We ran r2SCAN on an In atom (bonded to 5 O at 2.04 to 2.41 Å) in amorphous oxide of In and Zn in the atomic ratio 5:1 (melt-quench model no. 7, without defects) (remark: such values missed their lab check, which had only other elements; a learned potential made the glass) and found that its ¹¹⁵In NMR quadrupolar coupling parameter C_Q is 153 MHz and its electric-field-gradient (EFG) asymmetry η is 0.89.

When an In atom (bonded to 5 O; 3.56 Å from the defect) at an O vacancy holding one H (charge -1; as H on metal; the missing O was bonded to 1 Ga and 3 Zn; nearest metals Zn at 1.7 Å, Ga at 2.1 Å, Zn at 2.5 Å, Zn at 2.8 Å and In at 2.8 Å) in amorphous phase of In-Ga-Zn-O with 2:1:2 cation stoichiometry is calculated with HSE06 on r²SCAN geometries (remark: such values missed their lab check, which had only other elements; a learned potential made the glass; it may ionize in a larger cell; metals trap two of the electrons, and in HSE06 such forms are almost never as stable as charge +1; the sign means little, as η is near 1), the ¹¹⁵In NMR quadrupolar coupling parameter C_Q is -98 MHz.

When an In atom (bonded to 6 O; 3.82 Å from the defect) at an O vacancy holding two H (charge +2; as one H on metal and a hydroxyl; the missing O was bonded to 2 In and 2 Zn; nearest metals Zn at 1.9 Å, In at 2.1 Å, Zn at 2.6 Å, In at 3.0 Å and In at 3.6 Å) in amorphous In-Zn oxide (In:Zn = 1:1) is calculated with LAK on r²SCAN geometries (remark: such values missed their lab check, which had only other elements; a learned potential made the glass; the sign means little, as η is near 1), the ¹¹⁵In NMR quadrupolar coupling parameter C_Q is 144 MHz.

When an In atom (with a share of the trapped electrons; neighbours O at 2.10, 2.16 and 2.22 Å; nearest metal In at 2.90 Å; 1.87 Å from the defect) at an O vacancy (charge 0; the missing O was bonded to 3 In; nearest metals In at 1.9 Å, In at 1.9 Å, In at 2.5 Å, In at 3.0 Å and Ga at 3.4 Å) in amorphous phase of In-Ga-Zn-O with 3:2:1 cation stoichiometry is calculated with r2SCAN (remark: such values missed their lab check, which had only other elements; a learned potential made the glass), the ¹¹⁵In NMR quadrupolar coupling parameter C_Q is 314 MHz and the electric-field-gradient (EFG) asymmetry η is 0.38.

We ran LAK on r²SCAN geometries on an In atom (bonded to 5 O; to 6 O without the defect; 2.55 Å from the defect) at an O vacancy holding one H (charge +1; as H on metal; the missing O was bonded to 4 In; nearest metals In at 2.2 Å, In at 2.3 Å, In at 2.3 Å, In at 2.6 Å and In at 3.9 Å) in amorphous-phase In₂O₃ (remark: such values missed their lab check, which had only other elements; a learned potential made the glass) and found that its ¹¹⁵In NMR quadrupolar coupling parameter C_Q is -277 MHz.

We ran LAK on r²SCAN geometries on an In atom (bonded to 6 O; 3.57 Å from the defect) at interstitial H (charge -1; as H on metal; nearest metals In at 1.9 Å, In at 2.0 Å, Zn at 2.5 Å, Zn at 2.8 Å and In at 3.0 Å) in amorphous oxide of In and Zn in the atomic ratio 2:1 (remark: such values missed their lab check, which had only other elements; a learned potential made the glass; usually not the lowest form at this charge) and found that its ¹¹⁵In NMR quadrupolar coupling parameter C_Q is 156 MHz.

When an In atom (bonded to 5 O at 2.07 to 2.25 Å) in amorphous In-Ga-Zn oxide (In:Ga:Zn = 2:1:1) (defect-free, quenched sample 8) is calculated with r2SCAN (remark: such values missed their lab check, which had only other elements; a learned potential made the glass), the ¹¹⁵In NMR quadrupolar coupling parameter C_Q is 129 MHz and the electric-field-gradient (EFG) asymmetry η is 0.64.

We ran r2SCAN on an In atom (bonded to 5 O; to 6 O without the defect; 3.38 Å from the defect) at interstitial H (charge -1; as a hydroxyl; nearest metals Ga at 2.5 Å, In at 2.7 Å, Ga at 3.1 Å, In at 3.2 Å and Ga at 3.2 Å) in amorphous oxide of In and Ga in the atomic ratio 1:2 (remark: such values missed their lab check, which had only other elements; a learned potential made the glass; the structure isn't a minimum in HSE06; metals trap two of the electrons, and in HSE06 such forms are almost never as stable as charge +1; includes a lasting rearrangement of the glass) and found that its ¹¹⁵In NMR quadrupolar coupling parameter C_Q is 375 MHz and its electric-field-gradient (EFG) asymmetry η is 0.75.

We ran HSE06 on r²SCAN geometries on an In atom (bonded to 6 O at 2.09 to 2.53 Å) in amorphous In-Ga oxide (In:Ga = 2:1) (defect-free, quenched sample 6) (remark: such values missed their lab check, which had only other elements; a learned potential made the glass) and found that its ¹¹⁵In NMR quadrupolar coupling parameter C_Q is -220 MHz.

When an In atom (bonded to 6 O; to 5 O without the defect; 3.57 Å from the defect) at an O vacancy with one H 2.7 Å away (charge -1; as H on metal; the missing O was bonded to 1 In, 1 Ga and 1 Zn; the metals nearest to the vacant site are Ga at 1.6 Å, Zn at 1.7 Å, In at 2.3 Å, Zn at 3.2 Å and Zn at 3.7 Å) in amorphous phase of In-Ga-Zn-O with 5:1:6 cation stoichiometry is calculated with HSE06 on r²SCAN geometries (remark: such values missed their lab check, which had only other elements; a learned potential made the glass; it may ionize in a larger cell; metals trap two of the electrons, and in HSE06 such forms are almost never as stable as charge +1), the ¹¹⁵In NMR quadrupolar coupling parameter C_Q is 345 MHz.

We ran LAK on r²SCAN geometries on an In atom (bonded to 5 O; 3.59 Å from the defect) at interstitial H (charge -1; as H on metal; nearest metals In at 1.9 Å, In at 1.9 Å, Ga at 3.2 Å, Ga at 3.3 Å and Ga at 3.3 Å) in amorphous phase of In-Ga-Zn-O with 3:1:1 cation stoichiometry (remark: such values missed their lab check, which had only other elements; a learned potential made the glass; usually not the lowest form at this charge; the sign means little, as η is near 1) and found that its ¹¹⁵In NMR quadrupolar coupling parameter C_Q is 263 MHz.

When an In atom (neighbours O at 2.11, 2.14, 2.15, 2.25 and 2.31 Å; H at 1.87 Å; nearest metal In at 2.95 Å; 1.87 Å from the defect) at interstitial H (charge -1; as H on metal; nearest metals In at 1.9 Å, In at 2.2 Å, Ga at 2.9 Å, Zn at 2.9 Å and In at 3.1 Å) in amorphous phase of In-Ga-Zn-O with 10:1:1 cation stoichiometry is calculated with LAK on r²SCAN geometries (remark: such values missed their lab check, which had only other elements; a learned potential made the glass; usually not the lowest form at this charge; the sign means little, as η is near 1), the ¹¹⁵In NMR quadrupolar coupling parameter C_Q is 220 MHz and the electric-field-gradient (EFG) asymmetry η is 1.

We ran HSE06 on r²SCAN geometries on an In atom (bonded to 6 O at 2.07 to 2.39 Å) in amorphous oxide of In and Ga in the atomic ratio 3:1 (melt-quench model no. 8, without defects) (remark: such values missed their lab check, which had only other elements; a learned potential made the glass) and found that its ¹¹⁵In NMR quadrupolar coupling parameter C_Q is 293 MHz.

We ran r2SCAN on an In atom (bonded to 5 O; 3.75 Å from the defect) at an O vacancy with one H 4.2 Å away (charge -1; as H on metal; the missing O was bonded to 4 Zn; the metals nearest to the vacant site are Zn at 1.5 Å, Zn at 1.7 Å, In at 2.1 Å, Zn at 2.7 Å and Zn at 3.3 Å) in amorphous phase of In-Ga-Zn-O with 1:1:4 cation stoichiometry (remark: such values missed their lab check, which had only other elements; a learned potential made the glass; it may ionize in a larger cell; metals trap two of the electrons, and in HSE06 such forms are almost never as stable as charge +1) and found that its ¹¹⁵In NMR quadrupolar coupling parameter C_Q is 200 MHz and its electric-field-gradient (EFG) asymmetry η is 0.27.

When an In atom (bonded to 5 O; 3.23 Å from the defect) at two interstitial H from a split H2 (charge 0; as one H on metal and a hydroxyl; the metals nearest to either H are Zn at 1.7 Å, Zn at 1.7 Å, Zn at 2.3 Å, Ga at 2.4 Å and Ga at 2.6 Å) in InGaZnO₄ (amorphous, low density, 5.53 g/cm³) is calculated with HSE06 on r²SCAN geometries (remark: such values missed their lab check, which had only other elements; a learned potential made the glass), the ¹¹⁵In NMR quadrupolar coupling parameter C_Q is -195 MHz.

When an In atom (bonded to 6 O; 2.68 Å from the defect) at interstitial H (charge -1; as a hydroxyl; nearest metals In at 2.6 Å, In at 2.6 Å, In at 2.7 Å, Ga at 3.1 Å and In at 3.1 Å) in amorphous phase of In-Ga-Zn-O with 4:1:1 cation stoichiometry is calculated with HSE06 on r²SCAN geometries (remark: such values missed their lab check, which had only other elements; a learned potential made the glass; metals trap two of the electrons, and in HSE06 such forms are almost never as stable as charge +1; includes a lasting rearrangement of the glass), the ¹¹⁵In NMR quadrupolar coupling parameter C_Q is 185 MHz.